First-principles data

Task: estimate the r²SCAN result for an In atom (bonded to 5 O; to 6 O without the defect; 2.52 Å from the defect) at an O vacancy (charge +2; the missing O was bonded to 1 In, 2 Ga and 1 Zn; nearest metals Ga at 2.1 Å, Ga at 2.2 Å, In at 2.5 Å, Zn at 2.8 Å and Ga at 3.7 Å) in InGaZnO4 in a low-density amorphous state at 5.53 g/cm³ (remark: such values missed their lab check, which had only other elements; a learned potential made the glass).
Answer: ¹¹⁵In quadrupolar coupling constant C_Q 312 MHz and quadrupolar asymmetry 0.66